Simulation summary

underdense amorphous InGaZnO4 of density 5.53 g/cm³, In atom (with a share of the trapped electrons; neighbours O at 2.16, 2.18, 2.18 and 2.34 Å; nearest metal Zn at 2.57 Å; 2.91 Å from the defect) at interstitial H (charge -1; as a hydroxyl; nearest metals Ga at 2.4 Å, Zn at 2.5 Å, Ga at 2.7 Å, In at 2.9 Å and Zn at 3.0 Å); HSE06 ΔSCF on r2SCAN geometries (remark: not checked against measurements; a learned potential made the glass; metals trap two of the electrons, and in HSE06 such forms are almost never as stable as charge +1; includes a lasting rearrangement of the glass; without the cell's charged background, about 0.2 eV higher per unit of positive charge); core-level In 3d binding-energy shift (relative to its element's mean in the defect-free film): -0.82 eV
In2O3 in the amorphous state, In atom (with a share of the trapped electrons; neighbours O at 2.12, 2.17, 2.20 and 2.26 Å; nearest metal In at 3.04 Å; 4.05 Å from the defect) at interstitial H (charge -1; as a hydroxyl; nearest metals In at 2.6 Å, In at 2.7 Å, In at 2.8 Å, In at 2.9 Å and In at 2.9 Å); HSE06 ΔSCF on r2SCAN geometries (remark: not checked against measurements; a learned potential made the glass; it may ionize in a larger cell; metals trap two of the electrons, and in HSE06 such forms are almost never as stable as charge +1; includes a lasting rearrangement of the glass; without the cell's charged background, about 0.2 eV higher per unit of positive charge); core-level In 3d binding-energy shift (relative to its element's mean in the defect-free film): -0.58 eV
a-InGaZnO (In:Ga:Zn = 4:2:3), In atom (with a share of the trapped electrons; neighbours O at 2.05, 2.18, 2.25, 2.29 and 2.35 Å; nearest metal In at 2.99 Å; 1.94 Å from the defect) at an O vacancy (charge 0; the missing O was bonded to 3 In and 1 Zn; nearest metals In at 1.9 Å, In at 2.2 Å, Zn at 2.3 Å, In at 2.3 Å and Zn at 3.2 Å); HSE06 ΔSCF on r2SCAN geometries (remark: not checked against measurements; a learned potential made the glass; it may ionize in a larger cell); core-level In 3d binding-energy shift (relative to its element's mean in the defect-free film): -0.84 eV
a-InGaZnO (In:Ga:Zn = 2:1:1), In atom (with a share of the trapped electrons; neighbours O at 2.17 and 2.23 Å; nearest metal Ga at 3.01 Å; 3.64 Å from the defect) at an O vacancy holding one H (charge -1; as H on metal; the missing O was bonded to 1 In and 2 Ga; nearest metals Ga at 1.8 Å, In at 2.1 Å, Ga at 2.7 Å, In at 3.2 Å and Zn at 3.3 Å); LAK ΔSCF on r2SCAN geometries (remark: not checked against measurements; a learned potential made the glass; it may ionize in a larger cell; metals trap two of the electrons, and in HSE06 such forms are almost never as stable as charge +1; includes a lasting rearrangement of the glass; without the cell's charged background, about 0.2 eV higher per unit of positive charge); core-level In 3d binding-energy shift (relative to its element's mean in the defect-free film): -0.81 eV
amorphous In-Zn oxide (In:Zn = 1:1), In atom (neighbours O at 2.11, 2.11, 2.18 and 2.20 Å; H at 1.86 Å; nearest metal Zn at 3.03 Å; 1.86 Å from the defect) at an O vacancy holding one H (charge +1; as H on metal; the missing O was bonded to 2 In and 1 Zn; nearest metals Zn at 1.9 Å, In at 1.9 Å, In at 2.1 Å, Zn at 3.4 Å and Zn at 3.5 Å); HSE06 ΔSCF on r2SCAN geometries (remark: not checked against measurements; a learned potential made the glass; without the cell's charged background, about 0.2 eV higher per unit of positive charge); core-level In 3d binding-energy shift (relative to its element's mean in the defect-free film): 0.37 eV
a-InGaZnO (In:Ga:Zn = 3:1:2), In atom (with a share of the trapped electrons; neighbours O at 2.07, 2.22 and 2.39 Å; nearest metal Zn at 2.75 Å; 1.7 Å from the defect) at an O vacancy (charge 0; the missing O was bonded to 1 In, 2 Ga and 1 Zn; nearest metals In at 1.7 Å, Ga at 2.0 Å, Zn at 2.1 Å, Ga at 2.2 Å and In at 3.7 Å); r2SCAN ΔSCF (remark: not checked against measurements; a learned potential made the glass; it may ionize in a larger cell); core-level In 3d binding-energy shift (relative to its element's mean in the defect-free film): -0.64 eV
a-InGaZnO (In:Ga:Zn = 5:1:3), metal with a share of the trapped electrons at interstitial H (charge -1; with two electrons trapped on metals); LAK ΔSCF on r2SCAN geometries (remark: not checked against measurements; a learned potential made the glass; without the cell's charged background, about 0.2 eV higher per unit of positive charge; most sites may ionize in a larger cell; some sites aren't minima in HSE06; most sites include a lasting rearrangement of the glass; most sites are probably less stable than at charge +1); core-level In 3d binding-energy shift (relative to its element's mean in the defect-free film, mean over 21 sites where that is In): -0.38 eV; core-level In 3d binding-energy shift (relative to its element's mean in the defect-free film, lowest of 21 sites where that is In): -0.90 eV; core-level In 3d binding-energy shift (relative to its element's mean in the defect-free film, highest of 21 sites where that is In): 0.07 eV; core-level In 3d binding-energy shift (relative to its element's mean in the defect-free film, mean over the 4 sites where it's bonded to 3 O): -0.37 eV; core-level In 3d binding-energy shift (relative to its element's mean in the defect-free film, mean over the 12 sites where it's bonded to 4 O): -0.40 eV; core-level In 3d binding-energy shift (relative to its element's mean in the defect-free film, mean over the 5 sites where it's bonded to 5 O): -0.32 eV